Computed values

[r2SCAN-L] rhombohedral Sc-Ir-Au compound Sc₄Ir₂Au [No. 166], Nb substitutional on Sc (11-fold site), 1 in 16: density of states within about 0.4 eV of the Fermi level = 0.585 states/eV per atom
[optPBE-vdW] hexagonal Hf-Pt-Ni-Al compound Hf₃Pt₂NiAl₃ [No. 189]: theoretical band gap = 0.00 eV
[PET-OMat-S (machine-learned potential)] hexagonal SrCuAs (strontium copper arsenide) [No. 187], (112̄0) facet, 4.2 Å film: surface energy = 0.77 J/m2
[HSE] monoclinic AcCN₂F [No. 11], (010) facet, 8.2 Å film: surface energy = 0.62 J/m2
[GGA-PBEsol] K₂CdSiTe₄, slab cut parallel to the (100) plane, about 13 Å thick (on the ordered crystal's own axes), with S for the outermost Te: mean distance to the nearest neighbour = 2.704 Å, height between the outermost atoms = 10.54 Å, distance from a replaced site to the nearest atom of the rest of the film = 2.145 Å
[r2SCAN+D4] Ca2HgBr6 [C2/m], neutral Hg interstitial, 27-atom cell, from the pure elements (remark: doubtful: it includes the strain energy of another functional's geometry): formation energy = 0.97 eV
[MACE-MPA-0 (machine-learned potential)] Fe2NiAl3 [P4/mmm], Zn substituting for Al (next to 6 Al, 4 Fe and 4 Ni), 1 in 12: substitution energy = 1.15 eV
[optB88-vdW] MgTi4Rh5 [P4/mmm], (110) surface, 6.6 Å film: work function = 4.13 eV